Computed values

LiPN2 (I-42d) by DFT-r2SCAN -> bulk modulus B 145 GPa